Simulation summary

At the r²SCAN on r²SCAN+rVV10 geometries level, a free-standing (101) film of 6 cation layers cut from tetragonal (P42/nmc) Hf0.5Zr0.5O2 (indexed on a 3.6 × 3.6 × 5.2 Å cell, Hf and Zr in alternate planes, bare, doped with 1 Sr for Hf and 1 O vacancy per 45 Å² cell, dopants in the outermost cation layer) (remark: not checked against measurements; the doped film is only metastable) shows an energy to dissolve NaCl-structure SrO in the host and precipitate monoclinic HfO$_{2}$ of -1.972 eV per Sr and a change in vacuum-level discontinuity on dopant incorporation (surface near the dopants minus remote surface) of -0.26 eV.